| compound | space group | case | functional | remark | result |
|---|---|---|---|---|---|
| MgTi2O4 | I41/amd | - | PBEsol | - | density of states within about 0.4 eV of the Fermi level 0.571 states/eV per atom; largest spin moment on one atom 0.000 μB |
| Nb6WMo5 | Immm | - | PBEsol | - | density of states within about 0.4 eV of the Fermi level 0.664 states/eV per atom |
| A15 Mo3Si | Pm-3n | Cd substituting for Si, 25% Cd | LDA | - | density of states within about 0.4 eV of the Fermi level 0.482 states/eV per atom |
| ScZrSi | P4/nmm | neutral Si vacancy, 24-atom cell | PBEsol | - | density of states within about 0.4 eV of the Fermi level 0.904 states/eV per atom |
| rhombohedral Cr2Se3 | R-3 | Co_Cr center (site 2 of 3), 12.5% Co doping | r2SCAN | - | density of states within about 0.4 eV of the Fermi level 0.287 states/eV per atom; spin polarisation near the Fermi level 65.69 %; net spin moment of the cell 21.02 μB; largest spin moment on one atom 3.215 μB |
| Sr2Au3Bi | Fmmm | neutral V_Sr center (13-fold site), 36-atom supercell | optB88-vdW | - | density of states within about 0.4 eV of the Fermi level 0.293 states/eV per atom |
| WNi7 | P-6m2 | Pt_Ni center (site 2 of 3), substitution level 1/21 | HSE06 | - | density of states within about 0.4 eV of the Fermi level 0.575 states/eV per atom |
| cubic perovskite KCuF3 | - | - | rVV10 | - | density of states within about 0.4 eV of the Fermi level 0.337 states/eV per atom |
| Ti6Ni7Al16 | Fm-3m | - | HSE06 | - | density of states within about 0.4 eV of the Fermi level 0.261 states/eV per atom |
| Hf5Te4 | I4/m | Ca_Hf center (13-fold site), substitution level 1/15 | MVS | - | density of states within about 0.4 eV of the Fermi level 0.583 states/eV per atom |
| Sc3Ir2In3 | P-62m | neutral Sc_Ir center, 24-atom supercell | r2SCAN | - | density of states within about 0.4 eV of the Fermi level 0.559 states/eV per atom |
| Ir3Pt | P4/mmm | neutral Pt vacancy, 48-atom cell | PBEsol | - | density of states within about 0.4 eV of the Fermi level 1.047 states/eV per atom |
| Y4Ag | I4/mmm | - | r2SCAN | - | density of states within about 0.4 eV of the Fermi level 1.408 states/eV per atom |
| HfSeTe | P3m1 | Bi_Se center (site 1 of 4), substitution level 1/16 | rev-vdW-DF2 | - | density of states within about 0.4 eV of the Fermi level 0.235 states/eV per atom |
| Mg3Y3PdCuAl | P3 | neutral Y interstitial, 27-atom cell | HISS | - | density of states within about 0.4 eV of the Fermi level 0.477 states/eV per atom |
| Sc2Pt4AlSi3 | P-4m2 | Sb substituting for Si (8-fold site), 1 in 12 | PBEsol | - | density of states within about 0.4 eV of the Fermi level 0.505 states/eV per atom |
| Sc4TeSe3 | Pmmm | - | HSEsol | - | density of states within about 0.4 eV of the Fermi level 0.508 states/eV per atom |
| Ti4FeZn | P4/mmm | neutral Fe vacancy, 24-atom cell | TM | - | density of states within about 0.4 eV of the Fermi level 0.862 states/eV per atom |
| Ca2PdCuAl4 | Amm2 | neutral V_Ca center (next to 10 Al and 3 Pd), 32-atom supercell | SOGGA11 | - | density of states within about 0.4 eV of the Fermi level 0.410 states/eV per atom |
| CrIrCo2 | Cmcm | Mn_Co center, substitution level 1/16 | PBEsol | doubtful | density of states within about 0.4 eV of the Fermi level 1.073 states/eV per atom; net spin moment of the cell 0.227 μB; largest spin moment on one atom 0.036 μB |
| MgFeCr4O8 | Imm2 | neutral H_i center, 28-atom supercell | r2SCAN | - | density of states within about 0.4 eV of the Fermi level 0.113 states/eV per atom; spin polarisation near the Fermi level -89.57 %; net spin moment of the cell 7 μB; largest spin moment on one atom 3.338 μB |
| SrCoSi | P4/nmm | neutral Si_Co center, 24-atom supercell | r2SCAN | - | density of states within about 0.4 eV of the Fermi level 0.592 states/eV per atom |
| YMn2Al5 | I4/mmm | neutral V_Al center (13-fold site), 32-atom supercell | PBEsol | - | density of states within about 0.4 eV of the Fermi level 0.572 states/eV per atom; spin polarisation near the Fermi level -21.81 %; net spin moment of the cell 17.92 μB; largest spin moment on one atom 2.455 μB |
| V3WIr4 | Imm2 | - | HISS | - | density of states within about 0.4 eV of the Fermi level 0.199 states/eV per atom |